Calculated properties

Calculations on Cd3Al2P4 (C2/c) with r²SCAN0 yield a theoretical bandgap energy of 2.64 eV.